When thermal ALD of Mo on Mo(111) from Mo(CO)6, then HCOOH (doses: 10 Pa for 2 s then 100 Pa for 10 s, with 5 s purges) is calculated with a mean-field microkinetic model on optB88-vdW//rev-vdW-DF2 (worse than guessing on published processes) (remark: this model missed its lab check; the model has no sink for the precursor's carbon, so any that stays limits growth; saturation is unsure, as dense layers rebuild the surface; unlimited, CVD-like growth from an endless supply of gas, with solid C favoured; the precursor alone deposits more if its residues can form a compound), the net Mo GPC at 200 °C is 180 atoms/nm², the net Mo GPC at 300 °C is 13000 atoms/nm² and the net Mo GPC at 400 °C is 15000 atoms/nm².

When the MoCl$_4$/SiH$_3$N(CH$_3$)$_2$ thermal ALD process for MoSi$_2$ on Si-terminated hexagonal MoSi$_2$(10$\bar{1}$1) (doses: 10 Pa for 2 s then 100 Pa for 10 s, with 5 s purges) is calculated with a mean-field microkinetic model on rev-vdW-DF2 (worse than guessing on published processes) (remark: this model missed its lab check; some by-products' volatility is assumed; saturation is unsure, as dense layers rebuild the surface; no growth of MoSi2; that may be false, as this functional puts deposition too far uphill), the net Mo GPC at 100 °C is 0.00 atoms/nm² and the net Si GPC at 100 °C is 0.00 atoms/nm².

When the thermal ALD cycle MoI$_4$ → purge → SiH$_2$I$_2$ → purge for Mo$_5$Si$_3$ on the Si-terminated (110) surface of Mo$_5$Si$_3$ (doses: 10 Pa for 2 s then 100 Pa for 10 s, with 5 s purges) is calculated with a mean-field microkinetic model on r2SCAN+rVV10//rev-vdW-DF2 (worse than guessing on published processes) (remark: this model missed its lab check; growth from the precursor alone may be false; some by-products' volatility is assumed; no growth of Mo5Si3; that may be false, as this functional puts deposition too far uphill), the net Mo GPC at 100 °C is 0.00 atoms/nm², the net Si GPC at 100 °C is 0.00 atoms/nm², the net Mo GPC at 200 °C is 0.00 atoms/nm², the net Si GPC at 200 °C is 0.00 atoms/nm², the net Mo GPC at 300 °C is 0.00 atoms/nm² and the net Si GPC at 300 °C is 0.00 atoms/nm².